With r²SCAN, we obtain for orthorhombic TiAlMo₅ [Fmm2, #42] (under an applied pressure of 1.5 GPa) a longest distance from Mo to its first shell of neighbours of 2.737 Å and a change in volume of -0.675 %.

Calculations on orthorhombic MoRu₂Al₆ [Fmmm, #69] ((001)-plane biaxial strain: -1%) with r²SCAN yield a longest distance from Mo to its first shell of neighbours of 3.191 Å and a strain normal to the (001) plane of 0.788 %.

With r²SCAN, we obtain for monoclinic WMo₃ [P2/m, #10] (-0.75% [001] uniaxial strain) a longest distance from Mo to its first shell of neighbours of 2.748 Å and a mean transverse strain of 0.219 %.

With r²SCAN, we obtain for monoclinic Nb₁₀Mo [C2/m, #12] (under an applied pressure of 8 GPa) a longest distance from Mo to its first shell of neighbours of 2.809 Å and a change in volume of -3.993 %.

Calculations on Mo2NiPt [Pmm2] with r²SCAN yield a longest distance from Mo to its first shell of neighbours of 2.837 Å.

Calculations on monoclinic NbWMo [C2/m, #12] (under an applied pressure of 8 GPa) with r²SCAN yield a longest distance from Mo to its first shell of neighbours of 2.758 Å and a change in volume of -2.913 %.

Calculations on orthorhombic MoO₃ [Cmcm, #63] (+1% [010] uniaxial strain) with r2SCAN+rVV10 yield a longest distance from Mo to its first shell of neighbours of 1.669 Å and a mean transverse strain of -0.059 %.

Calculations on Sr3MoO6 [C2/m] (-1.5% uniaxial strain along [010]) with HSE yield a longest distance from Mo to its first shell of neighbours of 1.920 Å and a mean transverse strain of 0.419 %.

Calculations on orthorhombic Mg₃MoN₄ [Pmn2₁, #31] with HSE yield a longest distance from Mo to its first shell of neighbours of 1.859 Å.

With r²SCAN, we obtain for orthorhombic W₂MoCo₃ [Pmm2, #25] ((010)-plane biaxial strain: -1.2%) a longest distance from Mo to its first shell of neighbours of 2.893 Å and a strain normal to the (010) plane of 1.761 %.

With r2SCAN+rVV10, we obtain for monoclinic W₂Mo₂Se₃Te₅ [Cm, #8] (under an applied pressure of 8 GPa) a longest distance from Mo to its first shell of neighbours of 2.689 Å and a change in volume of -11.79 %.

Calculations on MoIrCo5Al [Amm2] with r²SCAN yield a longest distance from Mo to its first shell of neighbours of 2.676 Å.